DFT results

Formula	Case	Functional	Remark	Final-state (FS) bond length of the new H–N bond [Å]
bare TiN(100) slab	reaction C6H6 → C6H5* + H* (by C-H scission, with the H going to the surface's N), 1.16 nm² cell	r2SCAN+rVV10	its electronic state is in doubt	1.04